First-principles data

| Formula | Space group | Functional | Remark | Result |
|---|---|---|---|---|
| Au5 O2 Rb7 | Immm | r²SCAN+SOC | The undoped crystal's own electrons and holes change the coefficient by 10 μV/K or more up to 10¹⁸ per cm³ at 600 K and up to 10²⁰ at 900 K, and the second set's often at heavier doping and lower temperature too. Those values, of which some even have their sign reversed, hang on the gap, and on giving electrons and holes the same relaxation time. r2SCAN usually makes a gap too narrow | intrinsic a-axis thermopower at 600 K -456 μV/K; intrinsic a-axis thermopower at 900 K -380 μV/K; thermoelectric power of the undoped crystal parallel to the b axis at 600 K -605 μV/K; thermoelectric power of the undoped crystal parallel to the b axis at 900 K -450 μV/K; thermoelectric power of the undoped crystal parallel to the c axis at 600 K -648 μV/K; thermoelectric power of the undoped crystal parallel to the c axis at 900 K -468 μV/K |
| LaCoC2 | Cc | r²SCAN+SOC | The undoped crystal's own electrons and holes change the coefficient by 10 μV/K or more up to 10²⁰ per cm³ at 300 K, up to 10²¹ at 600 K and up to 10²¹ at 900 K, and the second set's often at heavier doping and lower temperature too. Those values, of which some even have their sign reversed, hang on the gap, and on giving electrons and holes the same relaxation time. r2SCAN usually makes a gap too narrow. HSE06 gives these bands a gap of 0.31 eV | zero-doping Seebeck coefficient at 300 K in the third most conductive principal direction -169 μV/K; zero-doping Seebeck coefficient at 600 K in the third most conductive principal direction -161 μV/K; zero-doping Seebeck coefficient at 900 K in the third most conductive principal direction -125 μV/K |
| ordered Ga$_{0.875}$Al$_{0.125}$P | F$\bar{4}$3m | r²SCAN+SOC | - | intrinsic thermopower at 900 K -90 μV/K |
| ordered Mg$_{0.2}$Cd$_{0.8}$O | I4/m | r²SCAN+SOC | The undoped crystal's own electrons and holes change the coefficient by 10 μV/K or more up to 10¹⁹ per cm³ at 600 K and up to 10²⁰ at 900 K, and the second set's often at heavier doping and lower temperature too. Those values, of which some even have their sign reversed, hang on the gap, and on giving electrons and holes the same relaxation time. r2SCAN usually makes a gap too narrow. HSE06 gives these bands a gap of 1.33 eV | intrinsic thermopower at 600 K -287 μV/K; intrinsic thermopower at 900 K -184 μV/K |
| B4 Mo1 Y1 | Pbam | r²SCAN+SOC | The undoped crystal's own electrons and holes change the coefficient by 10 μV/K or more up to 10¹⁸ per cm³ at 300 K, up to 10¹⁹ at 600 K and up to 10²⁰ at 900 K, and the second set's often at heavier doping and lower temperature too. Those values, of which some even have their sign reversed, hang on the gap, and on giving electrons and holes the same relaxation time. r2SCAN usually makes a gap too narrow. HSE06 gives these bands a gap of 0.54 eV | intrinsic a-axis thermopower at 300 K -166 μV/K; intrinsic a-axis thermopower at 600 K -155 μV/K; intrinsic a-axis thermopower at 900 K -147 μV/K; thermoelectric power of the undoped crystal parallel to the b axis at 300 K -370 μV/K; thermoelectric power of the undoped crystal parallel to the b axis at 600 K -302 μV/K; thermoelectric power of the undoped crystal parallel to the b axis at 900 K -233 μV/K |
| Pt1 Si1 Ti1 | Pnma | r²SCAN+SOC | The undoped crystal's own electrons and holes change the coefficient by 10 μV/K or more up to 10²¹ per cm³ at 300 K, up to 10²¹ at 600 K and up to 10²¹ at 900 K, and the second set's often at heavier doping and lower temperature too. Those values hang on the overlap, and on giving electrons and holes the same relaxation time. HSE06 gives these bands no gap | intrinsic a-axis thermopower at 300 K 64 μV/K; intrinsic a-axis thermopower at 600 K 49 μV/K; intrinsic a-axis thermopower at 900 K 28 μV/K; thermoelectric power of the undoped crystal parallel to the b axis at 300 K 11 μV/K; thermoelectric power of the undoped crystal parallel to the b axis at 600 K -2 μV/K; thermoelectric power of the undoped crystal parallel to the b axis at 900 K 1 μV/K |
| wurtzite CdTe | - | HSE06+SOC | - | intrinsic thermopower at 900 K -532 μV/K |
| Cu1 O3 Ta1 | R$\bar{3}$ | r²SCAN+SOC | The undoped crystal's own electrons and holes change the coefficient by 10 μV/K or more up to 10¹⁸ per cm³ at 900 K, and the second set's often at heavier doping and lower temperature too. Those values hang on the gap, and on giving electrons and holes the same relaxation time. r2SCAN usually makes a gap too narrow. HSE06 gives these bands a gap of 2.93 eV; The holes are so heavy that they may hop rather than move in bands, which the calculation assumes | intrinsic thermopower at 900 K -708 μV/K |
| Ag2 Ge1 S3 Se1 Sr1 | P1 | r²SCAN+SOC | The undoped crystal's own electrons and holes change the coefficient by 10 μV/K or more up to 10¹⁸ per cm³ at 900 K, and the second set's often at heavier doping and lower temperature too. Those values hang on the gap, and on giving electrons and holes the same relaxation time. r2SCAN usually makes a gap too narrow. HSE06 gives these bands a gap of 1.25 eV | Seebeck coefficient along the maximum-conductivity direction at zero doping and T = 600 K -165 μV/K; Seebeck coefficient along the maximum-conductivity direction at zero doping and T = 900 K -92 μV/K; intrinsic Seebeck coefficient along the second most conductive axis at 600 K -62 μV/K; intrinsic Seebeck coefficient along the second most conductive axis at 900 K -12 μV/K; zero-doping Seebeck coefficient at 600 K in the third most conductive principal direction -259 μV/K; zero-doping Seebeck coefficient at 900 K in the third most conductive principal direction -197 μV/K |
| Bi2 O1 Sr4 | P2$_{1}$/m | HSE06+SOC | - | zero-doping Seebeck coefficient at 300 K in the third most conductive principal direction -190 μV/K; zero-doping Seebeck coefficient at 600 K in the third most conductive principal direction -26 μV/K; zero-doping Seebeck coefficient at 900 K in the third most conductive principal direction 43 μV/K |
| Ag2 Mg1 Se4 Sn1 | I$\bar{4}$ | HSE06+SOC | - | intrinsic thermopower at 900 K -526 μV/K |
| Ba4 Bi3 O12 Sb1 | C2/m | r²SCAN+SOC | The undoped crystal's own electrons and holes change the coefficient by 10 μV/K or more up to 10¹⁸ per cm³ at 900 K, and the second set's often at heavier doping and lower temperature too. Those values hang on the gap, and on giving electrons and holes the same relaxation time. r2SCAN usually makes a gap too narrow. HSE06 gives these bands a gap of 1.33 eV | Seebeck coefficient along the maximum-conductivity direction at zero doping and T = 600 K -58 μV/K; Seebeck coefficient along the maximum-conductivity direction at zero doping and T = 900 K 18 μV/K; intrinsic Seebeck coefficient along the second most conductive axis at 600 K 112 μV/K; intrinsic Seebeck coefficient along the second most conductive axis at 900 K 98 μV/K; zero-doping Seebeck coefficient at 600 K in the third most conductive principal direction -356 μV/K; zero-doping Seebeck coefficient at 900 K in the third most conductive principal direction -150 μV/K |
| Bi2 Pd4 Sb2 Zr3 | I$\bar{4}$2m | HSE06+SOC | - | intrinsic a-axis thermopower at 300 K -224 μV/K; intrinsic a-axis thermopower at 600 K -42 μV/K; intrinsic a-axis thermopower at 900 K -6 μV/K; thermoelectric power of the undoped crystal parallel to the c axis at 300 K -912 μV/K; thermoelectric power of the undoped crystal parallel to the c axis at 600 K -540 μV/K; thermoelectric power of the undoped crystal parallel to the c axis at 900 K -383 μV/K |
| Cd1 In1 Sb1 Se1 | R3m | r²SCAN+SOC | The undoped crystal's own electrons and holes change the coefficient by 10 μV/K or more up to 10¹⁸ per cm³ at 300 K, up to 10¹⁹ at 600 K and up to 10²⁰ at 900 K, and the second set's often at heavier doping and lower temperature too. Those values, of which some even have their sign reversed, hang on the gap, and on giving electrons and holes the same relaxation time. r2SCAN usually makes a gap too narrow. HSE06 gives these bands a gap of 0.18 eV | intrinsic a-axis thermopower at 300 K 25 μV/K; intrinsic a-axis thermopower at 600 K 29 μV/K; intrinsic a-axis thermopower at 900 K 24 μV/K; thermoelectric power of the undoped crystal parallel to the c axis at 300 K -139 μV/K; thermoelectric power of the undoped crystal parallel to the c axis at 600 K -167 μV/K; thermoelectric power of the undoped crystal parallel to the c axis at 900 K -171 μV/K |
| Ag4 Cd1 S7 Si2 | Cc | r²SCAN+SOC | - | Seebeck coefficient along the maximum-conductivity direction at zero doping and T = 900 K -879 μV/K; intrinsic Seebeck coefficient along the second most conductive axis at 900 K -634 μV/K; zero-doping Seebeck coefficient at 900 K in the third most conductive principal direction -848 μV/K |
| ordered CdSnSb$_{1.5}$As$_{0.5}$ | C2 | r²SCAN+SOC | The undoped crystal's own electrons and holes change the coefficient by 10 μV/K or more up to 10¹⁹ per cm³ at 300 K, up to 10¹⁹ at 600 K and up to 10²⁰ at 900 K, and the second set's often at heavier doping and lower temperature too. Those values, of which some even have their sign reversed, hang on the gap, and on giving electrons and holes the same relaxation time. r2SCAN usually makes a gap too narrow. HSE06 gives these bands a gap of 0.04 eV | intrinsic thermopower at 300 K -70 μV/K; intrinsic thermopower at 600 K -74 μV/K; intrinsic thermopower at 900 K -91 μV/K |
| As2 Rh1 | P2$_{1}$/c | HSE06+SOC | - | intrinsic thermopower at 600 K 194 μV/K; intrinsic thermopower at 900 K 141 μV/K |
| Au1 Ba1 Se3 | P2$_{1}$/m | r²SCAN+SOC | The undoped crystal's own electrons and holes change the coefficient by 10 μV/K or more up to 10²¹ per cm³ at 300 K, up to 10²¹ at 600 K and up to 10²¹ at 900 K, and the second set's often at heavier doping and lower temperature too. Those values, of which some even have their sign reversed, hang on the overlap, and on giving electrons and holes the same relaxation time. r2SCAN can close a real gap. HSE06 gives these bands no gap | Seebeck coefficient along the maximum-conductivity direction at zero doping and T = 300 K 0 μV/K; Seebeck coefficient along the maximum-conductivity direction at zero doping and T = 600 K 1 μV/K; Seebeck coefficient along the maximum-conductivity direction at zero doping and T = 900 K 1 μV/K; intrinsic Seebeck coefficient along the second most conductive axis at 300 K 16 μV/K; intrinsic Seebeck coefficient along the second most conductive axis at 600 K 33 μV/K; intrinsic Seebeck coefficient along the second most conductive axis at 900 K 51 μV/K |
| Ag2 Hg1 S2 Se2 Si1 | C2 | HSE06+SOC | - | Seebeck coefficient along the maximum-conductivity direction at zero doping and T = 900 K -444 μV/K; intrinsic Seebeck coefficient along the second most conductive axis at 900 K -471 μV/K; zero-doping Seebeck coefficient at 900 K in the third most conductive principal direction -613 μV/K |
| Ge4TeSe3 | R3m | HSE06+SOC | - | intrinsic thermopower at 300 K -58 μV/K; intrinsic thermopower at 600 K -31 μV/K; intrinsic thermopower at 900 K -17 μV/K |
| BiTeSe3 | P21/m | HSE06+SOC | - | intrinsic thermopower at 300 K -1 μV/K; intrinsic thermopower at 600 K -1 μV/K; intrinsic thermopower at 900 K -3 μV/K |
| Ca1 N2 Zr1 | R$\bar{3}$m | HSE06+SOC | - | intrinsic thermopower at 900 K -289 μV/K |
| TaNiTe5 | Cmcm | HSE06+SOC | - | thermoelectric power of the undoped crystal parallel to the c axis at 300 K -9 μV/K; thermoelectric power of the undoped crystal parallel to the c axis at 600 K -20 μV/K; thermoelectric power of the undoped crystal parallel to the c axis at 900 K -32 μV/K |
| defect chalcopyrite ZnGa$_{2}$Te$_{4}$ | I$\bar{4}$ | r²SCAN+SOC | - | intrinsic a-axis thermopower at 600 K -131 μV/K; intrinsic a-axis thermopower at 900 K -138 μV/K; thermoelectric power of the undoped crystal parallel to the c axis at 600 K -158 μV/K; thermoelectric power of the undoped crystal parallel to the c axis at 900 K -84 μV/K |
| CdZnSeS | R3m | r²SCAN+SOC | The undoped crystal's own electrons and holes change the coefficient by 10 μV/K or more up to 10¹⁸ per cm³ at 900 K, and the second set's often at heavier doping and lower temperature too. Those values hang on the gap, and on giving electrons and holes the same relaxation time. r2SCAN usually makes a gap too narrow. HSE06 gives these bands a gap of 1.49 eV | intrinsic a-axis thermopower at 600 K -462 μV/K; intrinsic a-axis thermopower at 900 K -324 μV/K; thermoelectric power of the undoped crystal parallel to the c axis at 600 K -859 μV/K; thermoelectric power of the undoped crystal parallel to the c axis at 900 K -601 μV/K |
| Cu2 Mg1 Se2 | R$\bar{3}$m | r²SCAN+SOC | The undoped crystal's own electrons and holes change the coefficient by 10 μV/K or more up to 10¹⁸ per cm³ at 600 K and up to 10¹⁹ at 900 K, and the second set's often at heavier doping and lower temperature too. Those values, of which some even have their sign reversed, hang on the gap, and on giving electrons and holes the same relaxation time. r2SCAN usually makes a gap too narrow. HSE06 gives these bands a gap of 1.27 eV | intrinsic thermopower at 600 K -436 μV/K; intrinsic thermopower at 900 K -274 μV/K |
| Cd5TeS4 | I-4m2 | HSE06+SOC | - | intrinsic a-axis thermopower at 900 K -286 μV/K; thermoelectric power of the undoped crystal parallel to the c axis at 900 K -748 μV/K |
| Se4 Sn1 Y2 | C2/m | HSE06+SOC | - | Seebeck coefficient along the maximum-conductivity direction at zero doping and T = 600 K -22 μV/K; Seebeck coefficient along the maximum-conductivity direction at zero doping and T = 900 K -58 μV/K; intrinsic Seebeck coefficient along the second most conductive axis at 600 K -245 μV/K; intrinsic Seebeck coefficient along the second most conductive axis at 900 K -147 μV/K; zero-doping Seebeck coefficient at 600 K in the third most conductive principal direction -131 μV/K; zero-doping Seebeck coefficient at 900 K in the third most conductive principal direction -139 μV/K |
| Ba1 Li2 Mg2 Si2 | R$\bar{3}$m | HSE06+SOC | - | intrinsic thermopower at 300 K -42 μV/K; intrinsic thermopower at 600 K -36 μV/K; intrinsic thermopower at 900 K -36 μV/K |
| Cu3 La3 Sb4 | I$\bar{4}$3d | r²SCAN+SOC | The undoped crystal's own electrons and holes change the coefficient by 10 μV/K or more up to 10¹⁹ per cm³ at 600 K and up to 10²⁰ at 900 K, and the second set's often at heavier doping and lower temperature too. Those values, of which some even have their sign reversed, hang on the gap, and on giving electrons and holes the same relaxation time. r2SCAN usually makes a gap too narrow. HSE06 gives these bands a gap of 0.40 eV | intrinsic thermopower at 300 K -248 μV/K; intrinsic thermopower at 600 K -143 μV/K; intrinsic thermopower at 900 K -98 μV/K |
| Co1 Ge1 S1 | P2$_{1}$/c | HSE06+SOC | - | Seebeck coefficient along the maximum-conductivity direction at zero doping and T = 300 K 197 μV/K; Seebeck coefficient along the maximum-conductivity direction at zero doping and T = 600 K 99 μV/K; Seebeck coefficient along the maximum-conductivity direction at zero doping and T = 900 K 91 μV/K; intrinsic Seebeck coefficient along the second most conductive axis at 300 K 181 μV/K; intrinsic Seebeck coefficient along the second most conductive axis at 600 K 190 μV/K; intrinsic Seebeck coefficient along the second most conductive axis at 900 K 145 μV/K |
| Ba2 Te3 | P$\bar{1}$ | HSE06+SOC | - | intrinsic thermopower at 900 K -514 μV/K |